First-principles data

BaPbHf2O6 (space group #123), +4.5% shear, axes [110] and [001] by PET-OMat-S+D3(BJ) (machine-learned potential) => strain energy per atom 7.275 meV per atom, stress in shear 3.596 GPa
indium(II) sulfide (InS) (space group #187), +3% (0001) biaxial strain by DFT (LDA) => strain energy per atom 13.04 meV per atom, mean in-plane stress σ∥ (positive = tensile) 2.649 GPa
Sr3TiRu2O9 (space group #65), uniaxial [100] strain of +2.25%, laterally clamped by SevenNet-0 (machine-learned potential) => strain energy per atom 4.693 meV per atom, uniaxial stress σ (positive in tension) 5.223 GPa
Pb2FeNbO6 (space group #123), -1.5% (100) biaxial strain by PET-OMat-S (machine-learned potential) => strain energy per atom 5.641 meV per atom, mean in-plane stress σ∥ (positive = tensile) -4.690 GPa
moly disulfide (MoS2), two-dimensional (2D) nanosheet, biaxial in-plane strain ε = +4% by LAK => strain energy per atom 45.70 meV per atom, mean in-plane 2D stress (positive = tensile) 5.708 N/m
Mn2FeNi (space group #123), -0.75% (100) biaxial strain by MACE-MPA-0 (machine-learned potential) => strain energy per atom 0.403 meV per atom, mean in-plane stress σ∥ (positive = tensile) -0.712 GPa
GeSi3 (space group #8), -2% [001] uniaxial strain by MACE-MPA-0 (machine-learned potential) => strain energy per atom 2.613 meV per atom, uniaxial stress σ (positive in tension) -1.834 GPa
rubidium graphite (RbC8) (space group #191), -3% (0001) biaxial strain by CHGNet 0.3.0 (machine-learned potential) => strain energy per atom 46.92 meV per atom, mean in-plane stress σ∥ (positive = tensile) -17.68 GPa
HfPtS4 (space group #10), +1.2% (100) biaxial strain by rev-vdW-DF2 => strain energy per atom 2.400 meV per atom, mean in-plane stress σ∥ (positive = tensile) 1.669 GPa
CoNiGeSi (space group #6), +2% [001] uniaxial strain by MACE-MPA-0 (machine-learned potential) => strain energy per atom 1.545 meV per atom, uniaxial stress σ (positive in tension) 2.041 GPa
Al2AsSb (space group #115), uniaxial [110] strain of +2%, laterally clamped by DFT-PBE => strain energy per atom 2.953 meV per atom, uniaxial stress σ (positive in tension) 1.746 GPa
MgZnAl4O8 (space group #8), +1.5% (001) biaxial strain by DFT-PBE => strain energy per atom 3.436 meV per atom, mean in-plane stress σ∥ (positive = tensile) 3.807 GPa
HgGeSb2 (space group #160), uniaxial [0001] strain of +1.6%, laterally clamped by MACE-MPA-0 (machine-learned potential) => strain energy per atom 1.414 meV per atom, uniaxial stress σ (positive in tension) 0.844 GPa
Fe2PtNi9 (space group #123), +1% [100] uniaxial strain by EAM (force field) => strain energy per atom 0.375 meV per atom, uniaxial stress σ (positive in tension) 1.101 GPa
TaNbP2 (space group Imm2), -2% biaxial strain in the (010) plane by DFT (r2SCAN) => strain energy per atom 14.18 meV per atom, mean in-plane stress σ∥ (positive = tensile) -7.158 GPa
Zr2O3S (space group #25), +2% (001) biaxial strain by PET-OMat-S (machine-learned potential) => strain energy per atom 8.483 meV per atom, mean in-plane stress σ∥ (positive = tensile) 3.953 GPa